Computed values

formula	symmetry	method	calculated direct band gap [eV]
LaScAl2O6	P-3m1	PBE	3.885
KBiZr2O6	Fm-3m	HSEsol	1.910